First-principles data

crystal  system  method  remark  calculated bandgap (E$_{g}$) of the slab model before recoil momentum is imparted [eV]
bare GaN(10-10)  recoil ejection of N from the surface, kick along the outward normal to the N atom, which has 3 N-Ga bonds to the surface and is outermost, 0.99 nm² cell at 0 K  r2SCAN meta-GGA  on a coarse k-mesh that may miss the band edges  1.92